## monoclinic Hg6S5Te in C2, monoclinic
Stillinger-Weber (force field) results
bulk modulus: 63 GPa

## rhombohedral ordered Rb1.5KLi0.5Sb in R-3m, rhombohedral
GW (G0W0 from HSE06) results
theoretical smallest direct gap: 1.851 eV